Simulation summary

[r2SCAN] P at the Σ13(510)[001] symmetric tilt GB in bcc Mo, segregant areal density 1.32 nm^-2 (remark: this method missed its lab check): segregation energy at the most favorable segregation site, referenced to the lowest-energy bulk Mo site (negative means segregation is favorable) = -2.47 eV